Simulation summary

Nb3Ti electrode on HfSiO4 by r2SCAN (remark: a learned potential made the glass) => work function Φ of the detached electrode 3.643 eV, work of separation W_sep without relaxation 2.372 J m⁻²
crystalline Mo3HfC4 electrode on Al2O3 by r2SCAN (remark: a learned potential made the glass) => work function Φ of the detached electrode 3.770 eV, work of separation W_sep without relaxation 1.271 J m⁻²
crystalline Ta3Ti electrode on ZrO2, with 4.5 interfacial O atoms per nm² by r2SCAN (remark: a learned potential made the glass) => work function Φ of the detached electrode 4.635 eV, work of separation W_sep without relaxation 3.518 J m⁻²
crystalline Re3Zn electrode on HfO2, with 2 interfacial O atoms per nm² by r2SCAN (remark: a learned potential made the glass) => work function Φ of the detached electrode 5.286 eV, work of separation W_sep without relaxation 1.844 J m⁻²
crystalline HfNbN2 on amorphous Al2O3 by r2SCAN (remark: a learned potential made the glass) => work function Φ of the detached electrode 4.565 eV, work of separation W_sep without relaxation 0.899 J m⁻²
Ga3Mo on amorphous HfSiO4 by r2SCAN (remark: a learned potential made the glass) => work function Φ of the detached electrode 4.334 eV, work of separation W_sep without relaxation 0.463 J m⁻²
Ir3Ca on amorphous ZrO2 by r2SCAN (remark: a learned potential made the glass) => work function Φ of the detached electrode 2.757 eV, work of separation W_sep without relaxation 2.797 J m⁻²
crystalline RuTa electrode on ZrO2 by r2SCAN (remark: a learned potential made the glass) => work function Φ of the detached electrode 4.261 eV, work of separation W_sep without relaxation 3.716 J m⁻²
Sb3Mo electrode on ZrO2 by r2SCAN (remark: a learned potential made the glass) => work function Φ of the detached electrode 4.502 eV, work of separation W_sep without relaxation 0.303 J m⁻²
Al3Mn on amorphous HfO2 by r2SCAN (remark: a learned potential made the glass) => work function Φ of the detached electrode 4.163 eV, work of separation W_sep without relaxation 1.808 J m⁻²
crystalline Ti3VC4 electrode on HfO2, with 7 interfacial O atoms per nm² by r2SCAN (remark: a learned potential made the glass) => work function Φ of the detached electrode 5.352 eV
crystalline NbWC2 on amorphous Al2O3 with 7 O/nm² between them by r2SCAN (remark: a learned potential made the glass) => work function Φ of the detached electrode 5.400 eV
crystalline Mo3Rh electrode on ZrO2, with 7 interfacial O atoms per nm² by r2SCAN (remark: a learned potential made the glass) => work function Φ of the detached electrode 5.525 eV, work of separation W_sep without relaxation 2.180 J m⁻²
crystalline IrZn on amorphous ZrO2 with 7 O/nm² between them by r2SCAN (remark: a learned potential made the glass) => work function Φ of the detached electrode 5.181 eV, work of separation W_sep without relaxation 2.804 J m⁻²
crystalline HfTaN2 on amorphous HfSiO4 with 2 O/nm² between them by r2SCAN (remark: a learned potential made the glass) => work function Φ of the detached electrode 5.481 eV, work of separation W_sep without relaxation 1.611 J m⁻²
crystalline Ti3ZrC4 electrode on HfO2, with 7 interfacial O atoms per nm² by r2SCAN (remark: a learned potential made the glass) => work function Φ of the detached electrode 5.234 eV
crystalline V3AlC4 on amorphous ZrO2 with 4.5 O/nm² between them by r2SCAN (remark: a learned potential made the glass) => work function Φ of the detached electrode 5.475 eV
Ba3Be electrode on Al2O3 by r2SCAN (remark: a learned potential made the glass) => work function Φ of the detached electrode 2.291 eV
crystalline Nb3HfC4 electrode on Al2O3, with 2 interfacial O atoms per nm² by r2SCAN (remark: a learned potential made the glass) => work function Φ of the detached electrode 5.402 eV, work of separation W_sep without relaxation 2.947 J m⁻²
Ru3Fe electrode on HfO2 by r2SCAN (remark: a learned potential made the glass) => work function Φ of the detached electrode 4.569 eV, work of separation W_sep without relaxation 2.003 J m⁻²
crystalline Pt3W electrode on ZrO2, with 2 interfacial O atoms per nm² by r2SCAN (remark: a learned potential made the glass) => work function Φ of the detached electrode 5.846 eV, work of separation W_sep without relaxation 3.187 J m⁻²
RuZn on amorphous Al2O3 by r2SCAN (remark: a learned potential made the glass) => work function Φ of the detached electrode 4.059 eV, work of separation W_sep without relaxation 1.001 J m⁻²
crystalline Pt3Ag on amorphous HfSiO4 by r2SCAN (remark: a learned potential made the glass) => work function Φ of the detached electrode 5.369 eV, work of separation W_sep without relaxation 0.674 J m⁻²
crystalline Ti3MoN4 electrode on ZrO2, with 2 interfacial O atoms per nm² by r2SCAN (remark: a learned potential made the glass) => work function Φ of the detached electrode 4.722 eV, work of separation W_sep without relaxation 3.858 J m⁻²